Crystal & Space group & Method & Remark & Calculated bandgap [eV] \\
\hline
Li3Ca2TaSe6 & C2/m & DFT-r2SCAN & - & 1.2 \\
Cl2Cu3O6Te2 & C2/m & DFT-HSE06 & - & 3.2 \\
AsCdGePSn & P1 & DFT-HSE06 & - & 0.1 \\
PrPt4B & P6/mmm & DFT-r2SCAN & 4f levels left out & 0.0 \\
Be3Mn4Si3O12Se & P-43n & DFT-HSE06 & - & 4.5 \\
La2N3V2 & C2/m & DFT-HSE06 & - & 0.0 \\
Na4NiO6Se & C2 & DFT-HSE06 & - & 3.3 \\
C18H8F2S2 & P21/c & DFT-HSE06 & - & 3.2 \\
In3La8Zn & Cmc21 & DFT-r2SCAN & - & 0.0 \\
KO2Tb & R-3m & DFT-HSE06 & 4f levels left out & 5.5 \\
AgHg2I5 & P1 & r²SCAN+rVV10 & - & 1.9 \\
BaCaO6Os & P312 & DFT-HSE06 & - & 2.5 \\
Ba2Br6Mn & P21/c & DFT-HSE06 & - & 4.7 \\
Ag2Se6Sn3 & C2/m & DFT-HSE06 & - & 0.0 \\
Dy2O14STe4 & P-1 & DFT-HSE06 & 4f levels left out & 4.9 \\
Ag2In2Bi & P4/mbm & DFT-r2SCAN & - & 0.0 \\
S3SrTe & P212121 & DFT-HSE06 & - & 2.1 \\
Ba2PtHfO6 & Fm-3m & DFT-HSE06 & - & 3.5 \\
Ta2CoRhSn2 & Pm & DFT-HSE06 & - & 1.3 \\
HoK3Pr2Te6 & C2/m & DFT-HSE06 & 4f levels left out & 1.9 \\
Cs3NaAu2As2 & Pm & DFT-HSE06 & - & 1.3 \\
AgI4Mn & I-4 & r²SCAN+U+rVV10 & - & 0.0 \\
DyTe2Tl & R-3m & DFT-HSE06 & 4f levels left out & 0.9 \\
GaInTe4Zn & I-4 & r²SCAN+rVV10 & - & 1.5 \\